{"formula": "trigonal SrGaGeH", "sg": "#156", "xc": "PET-OMat-S+D3(BJ) (machine-learned potential)", "lowest zone-center optical phonon frequency (negative if imaginary) [cm⁻¹]": 125.0}
{"formula": "monoclinic ordered Ge0.25Si0.75", "sg": "#5", "xc": "PBEsol", "lowest zone-center optical phonon frequency (negative if imaginary) [cm⁻¹]": 85.29}
{"formula": "In2O", "sg": "Pn-3m", "case": "at 2 GPa", "xc": "LDA", "lowest zone-center optical phonon frequency (negative if imaginary) [cm⁻¹]": -91.46}
{"formula": "Pt4Pd2Ge3", "sg": "Amm2", "xc": "PET-OMat-S (machine-learned potential)", "lowest zone-center optical phonon frequency (negative if imaginary) [cm⁻¹]": 46.81}
{"formula": "demicheleite-(Br) (BiSBr)", "sg": "#62", "case": "-4.5% (100) biaxial strain", "xc": "PBE+D3(BJ)", "lowest zone-center optical phonon frequency (negative if imaginary) [cm⁻¹]": 28.94, "mean high-frequency relative permittivity": 9.286, "mean long-wavelength refractive index": 3.047}
{"formula": "trigonal ordered In0.25Ga0.75Te0.5Se0.5", "sg": "#156", "case": "-1.6% (0001) biaxial strain", "xc": "PBE+D3(BJ)", "lowest zone-center optical phonon frequency (negative if imaginary) [cm⁻¹]": 18.21}
{"formula": "WSSe", "case": "2D sheet, both in-plane lattice constants changed by +2%", "xc": "RPBE", "lowest zone-center optical phonon frequency (negative if imaginary) [cm⁻¹]": 184.3}
{"formula": "α-LiAlO2", "case": "-1% (0001) biaxial strain", "xc": "rigid-ion Morse (force field)", "lowest zone-center optical phonon frequency (negative if imaginary) [cm⁻¹]": 306.8}
{"formula": "tetragonal ordered PbS0.5Se0.5", "sg": "#129", "xc": "rVV10", "lowest zone-center optical phonon frequency (negative if imaginary) [cm⁻¹]": 16.71}
{"formula": "cubic Ge", "sg": "#206", "case": "1 GPa", "xc": "PBEsol", "lowest zone-center optical phonon frequency (negative if imaginary) [cm⁻¹]": 70.61}
{"formula": "rhombohedral MgTi", "sg": "#166", "xc": "PBEsol", "lowest zone-center optical phonon frequency (negative if imaginary) [cm⁻¹]": 122.8}
{"formula": "Bi2SeTe2", "case": "2D sheet", "xc": "CHGNet 0.3.0 (machine-learned potential)", "lowest zone-center optical phonon frequency (negative if imaginary) [cm⁻¹]": 10.73}
{"formula": "monoclinic ordered Sn0.5Ge3.5Pb3", "sg": "#5", "xc": "PET-OMat-S (machine-learned potential)", "lowest zone-center optical phonon frequency (negative if imaginary) [cm⁻¹]": 36.18}
{"formula": "orthorhombic ordered Ag2Ge0.5Si0.5Sb2", "sg": "#38", "xc": "PET-OMAD-S (machine-learned potential)", "lowest zone-center optical phonon frequency (negative if imaginary) [cm⁻¹]": -41.65}
{"formula": "rhombohedral MnZnSn2O6", "sg": "#146", "xc": "rigid-ion Morse (force field)", "lowest zone-center optical phonon frequency (negative if imaginary) [cm⁻¹]": 132.6}
{"formula": "Ba2MgS3", "sg": "P-6", "xc": "SevenNet-0 (machine-learned potential)", "lowest zone-center optical phonon frequency (negative if imaginary) [cm⁻¹]": 62.25}